DFT results

BaCuSeF (P4/nmm) by DFT (LDA) -> formation energy -2.1 eV/atom
BiK3As6Se12 (P-3) by MS1 (remark: doubtful) -> hole effective mass (harmonic mean over directions) 1.356 mₑ
CuAg (P4/mmm) by SevenNet-l3i5 (machine-learned potential) -> K0 118 GPa
Ni3Zr5 (P4/mmm) by SevenNet-0 (machine-learned potential) -> K0 114 GPa
Ag2CuAl4 (R3m), -2% biaxial strain in the (0001) plane by DFT (r2SCAN) -> lattice parameter along the a axis 2.832 Å, lattice parameter c 45.82 Å, ρ_calc 6.059 g/cm^3, avg. NN distance rNN 2.692 Å, shortest Ag–X distance (X in the first shell) 2.785 Å, maximum first-shell Ag–neighbour separation r_max 2.832 Å
GeH2F2 (C2/m) by rVV10 -> electron band mass 0.91 mₑ
SO2 (Aea2) by HSE06+D3 -> calculated electronic band gap 4.5 eV
PbRb2Se2O8 (R-3m) by hybrid DFT (HSE06) -> mean atomic volume 17 A^3/atom
TiSiC2 (P63mc), -1.5% uniaxial strain along [11-20] by DFT (LDA) -> hole effective mass (harmonic mean over directions) 1.448 mₑ
Rb2TeCl4Br2 (I4/mmm), ε_[110] = +1.6%, uniaxial by RS-DDH -> calculated electronic band gap 3.9 eV
NaLi2Ba3SbBi2 (Ima2) by SevenNet-l3i5 (machine-learned potential) -> G_VRH 9.53 GPa, aggregate Young's modulus Y (VRH) 25.58 GPa, largest normal-mode wavenumber at the simulation cell's Brillouin-zone center 235.4 cm⁻¹, energy relative to the ordered Amm2 structure 2.305 meV atom⁻¹, isotropic Poisson ratio (VRH) 0.343, longitudinal wave velocity of the polycrystalline aggregate 2.757 km/s
InAl4N2As3 (I-4m2) by SevenNet-0 (machine-learned potential) (remark: doubtful: it relaxed to a cell whose proportions differ from the given one's by over 8%; without LO-TO splitting) -> ω_max(Γ) 500 cm⁻¹
AuSr2LiO4 (P4/mmm) by B3PW91 -> calculated minimum direct energy gap 3.283 eV
VW3 (Immm), -0.8% biaxial strain in the (010) plane by DFT-PBEsol -> density of electronic states g(E) within roughly 0.2 eV on either side of the Fermi level 0.399 states/eV per atom, Fermi velocity averaged over the Fermi surface 7.223 10⁵ m/s, E(ε) − E(0) 3.055 meV atom⁻¹, average in-plane stress (tensile positive) -3.922 GPa
Ga2GeTe4 (I-4m2), fixed Sc2GeTe4 cell by rSCAN -> density of electronic states g(E) within roughly 0.2 eV on either side of the Fermi level 0.581 states/eV per atom
C10H8N2S2 (P21/c), under 6 GPa by MGGAC -> calculated minimum direct energy gap 2.877 eV